- a Si vacancy with added H near the interface of SiO2 on the polar faces of 4H-SiC, 3.2 Å into the 4H-SiC from interface 1, the Si face, (0001), of 4H-SiC against SiO2: TASK (remark: one site in one model; the defect moves or rebonds away from this site; the same calculation in HSE06 missed its lab check) transition level above valence band of 4H-SiC (+1/-1) 0.71 eV